crystal	system	functional	remark	result
Ce-doped polar orthorhombic HfO₂ (Pca2₁) with Ce on 6.25% of cation sites	in-plane cell vectors of the polar phase's (111) plane scaled by +1% biaxial strain, own orientation of lowest energy, one special quasi-random Hf₃₀Ce₂O₆₄ cell	r2SCAN+rVV10	-	average Bader charge of Ce 2.41 e; average Bader charge of Hf 2.73 e; average Bader charge of O -1.36 e
diffusion of the Co vacancy along the coincidence interface of B20 CoSi(001) with two sheets of graphene	lattice-matched at 4:15 surface cells with a 15° twist, mismatch strain of 0.8% and -3% taken up by graphene	rev-vdW-DF2	the same calculation in r2SCAN missed its lab check; an idealized interface; not relaxed in its magnetic state; the interface was relaxed in a higher electronic state	defect segregation energy with respect to bulk CoSi (negative = bound) -0.54 eV
the gas-phase dissociation C5F12 → n-C4F9 + CF3	parent molecule: perfluoropentane	PBE0-D3(BJ)//ωB97X-D3(BJ)	not checked against measurements	energy required to break the bond at T = 0 K 3.58 eV
Mo(PhEt)2 adsorbed on Mo(111)	PhEt: ethylbenzene	rev-vdW-DF2	this method missed its lab check; some starts fell apart, so it may be short-lived	Ead (negative = bound) -2.07 eV; formation energy, ΔE_form, using solid Mo, CH₄ gas and H₂ gas as references 14.27 eV